compound; space group; system; theory; remark; result
orthorhombic NiCo₃Si₈; Cmmm, no. 65; Ru_Co center (site 2 of 2), 1 out of 6; vdW-DF; doubtful: it includes the strain energy of another functional's geometry; energy of substitution 0.8 eV
CrMo3C2N2; P-3m1; -; DFT (PBEsol); doubtful; "lattice parameter a 2.823 Å; length of lattice vector c 11.00 Å; volumetric mass density 8.569 g/cm³; average nearest-neighbour interatomic distance 2.120 Å; shortest nearest-neighbor distance 2.071 Å"
monoclinic ordered DyTa₀.₅Nb₀.₅O₄; P2, no. 3; -; MACE-MPA-0 (machine-learned potential); -; "transverse elastic wave velocity in the polycrystal 2.840 km/s; θ_D from elastic constants 406.3 K"
hexagonal HfSe₂; P6₃/mmc, no. 194; 2D form, N = 4 layers; DFT-LDA; -; electronic DOS in a window of about ±0.2 eV centered on the Fermi energy 0.154 states/eV per atom
orthorhombic Al₄NiPtIrRu; Pmmm, no. 47; -; r2SCAN meta-GGA; -; electronic DOS in a window of about ±0.4 eV centered on the Fermi energy 0.296 states/eV per atom
hcp Zr; -; (0001) surface plane, 15.4 Å thick film; DFT-LDA; -; electronic DOS in a window of about ±0.2 eV centered on the Fermi energy 1.295 states/eV per atom
tetragonal ordered InP₀.₅As₀.₅; I4̄2d, no. 122; (110) surface plane, 8.6 Å thick film; PBE+D3(BJ); -; IP 5.1 eV
orthorhombic AlTiSi; Fdd2, no. 43; -; r2SCAN meta-GGA; -; electronic DOS in a window of about ±0.4 eV centered on the Fermi energy 0.699 states/eV per atom